Computed values

When a (010) slab of La3LuO6 (No. 8) (7.7-Å-thick slab) is calculated with r2SCAN, the surface energy is 1.04 J/m².